Crystal	Space group	Method	Energy of mixing ΔE_mix (reference states: Zn₂HfO₄ and Mg₂HfO₄, both in space group C2/m) [meV atom⁻¹]
MgZnHfO₄	Cm, #8	WC	3.375